Calculated properties

vacancy of Se beside a vacancy of Se in free-standing monolayer PdSe2 (pentagonal)
functional: dielectric-dependent range-separated hybrid r²SCAN
remark: such values missed their lab check
(−1/−2) thermodynamic transition level above the valence band edge: 2.86 eV
(−1/−2) thermodynamic transition level below the conduction band edge: -0.06 eV
charge-state transition energy E(-1/-2) on the absolute vacuum scale: -3.44 eV

Nb_W defect in a free-standing WSi2N4 monolayer
functional: HSE06
remark: such values missed their lab check
(0/−1) thermodynamic transition level above the valence band edge: 0.53 eV
(0/−1) thermodynamic transition level below the conduction band edge: 2.11 eV
charge-state transition energy E(0/-1) on the absolute vacuum scale: -4.95 eV

4H-SiC, point defect Pt_Si, Si(h) site, total magnetization 2 μ_B (q = 0) and 3 μ_B (q = -1)
functional: HSE06
remark: the spin is unsure
(0/−1) thermodynamic transition level above the valence band edge: 1.70 eV
(0/−1) thermodynamic transition level below the conduction band edge: 1.44 eV

Bi_Se in free-standing monolayer 1T-PtSe2
functional: dielectric-dependent range-separated hybrid r²SCAN
remark: such values missed their lab check
(+1/0) thermodynamic transition level above the valence band edge: 0.51 eV
(+1/0) thermodynamic transition level below the conduction band edge: 1.96 eV
charge-state transition energy E(+1/0) on the absolute vacuum scale: -5.93 eV
(0/−1) thermodynamic transition level above the valence band edge: 1.25 eV
(0/−1) thermodynamic transition level below the conduction band edge: 1.22 eV
charge-state transition energy E(0/-1) on the absolute vacuum scale: -5.19 eV

diamond cubic Si in Fd-3m, point defect As_i, spin state with total moment 1 μB for defect charge 0 and 0 μB for defect charge -1
functional: DD-r²SCAN
(0/−1) thermodynamic transition level above the valence band edge: 0.76 eV
(0/−1) thermodynamic transition level below the conduction band edge: 0.39 eV

cubic Y2O3 in Ia-3, Ga on Y's site, on the 8a site with 6 O neighbours at a mean 2.28 Å
functional: r²SCAN with HSE06 band edges
remark: the host's gap may be too narrow; the carriers probably lie mostly on the host's atoms
(0/−2) thermodynamic transition level above the valence band edge: 4.69 eV
(0/−2) thermodynamic transition level below the conduction band edge: 0.97 eV

a vacancy of Mo in free-standing monolayer 2H-MoSe2
functional: r²SCAN+rVV10
remark: such values missed their lab check
(+1/0) thermodynamic transition level above the valence band edge: 0.05 eV
(+1/0) thermodynamic transition level below the conduction band edge: 1.52 eV
charge-state transition energy E(+1/0) on the absolute vacuum scale: -5.53 eV
(0/−1) thermodynamic transition level above the valence band edge: 0.83 eV
(0/−1) thermodynamic transition level below the conduction band edge: 0.74 eV
charge-state transition energy E(0/-1) on the absolute vacuum scale: -4.75 eV

monoclinic HfO2 in P21/c, Al on Hf's site next to a vacancy of O, in its lowest form at each charge
functional: HSE06
remark: not checked against measurements
(+1/0) thermodynamic transition level above the valence band edge: 4.29 eV
pressure coefficient of ε(+1/0) − E_V: 3 meV/GPa
pressure derivative of the (+1/0) level depth below the conduction-band minimum: -3 meV/GPa

Al_i in a-SiN:H ([H] = 20 at.%), average of the lowest-energy sites of the cells
functional: DD-PBE0 on r²SCAN geometries
remark: not checked against measurements; the glass is a bond-switching model; the guest binds to a flaw of the glass in some cells
(+3/+1) thermodynamic transition level above the valence band edge: 1.69 eV

rhombohedral LiNbO3 in R3c, point defect W_i
functional: HSE06
remark: a lower state may be missing; spin-orbit coupling matters here, and is left out; less sure for a partly filled d or f shell; a charge may not be stable; the host's gap is unsure; this method missed its lab check
(+1/0) thermodynamic transition level above the valence band edge: 4.24 eV
(+1/0) thermodynamic transition level below the conduction band edge: 0.99 eV

corundum (Al2O3), point defect Be_Al, lowest-energy configuration for each charge state
functional: DD-r²SCAN
remark: not checked against measurements
(+1/0) thermodynamic transition level above the valence band edge: 1.87 eV
pressure coefficient of ε(+1/0) − E_V: -8 meV/GPa
pressure derivative of the (+1/0) level depth below the conduction-band minimum: 58 meV/GPa

C_S in free-standing monolayer 1T-SnS2
functional: dielectric-dependent range-separated hybrid r²SCAN
remark: the same atoms are lower as another defect; such values missed their lab check
(+1/0) thermodynamic transition level above the valence band edge: 2.02 eV
(+1/0) thermodynamic transition level below the conduction band edge: 1.56 eV
charge-state transition energy E(+1/0) on the absolute vacuum scale: -6.00 eV